First-principles data

When the etch step (*Si)SiH2Cl → *SiCl + SiH2(g) (SiH2 leaving) on H-covered Si(111) with one adatom bound to each topmost Si (periodic slab with a lateral area of 1.15 nm²) is calculated with r²SCAN+rVV10, the zero-point correction to the reaction energy (to the separated products) is -0.17 eV.